DFT-r2SCAN gives CeRh2Si (space group Cmcm) (remark: the magnetic order is undecided) a net magnetic moment of 0.00 μB per atom. r2SCAN+U predicts that RbAgNi2F6 (space group R32) has a net magnetic moment of 0.00 μB per atom.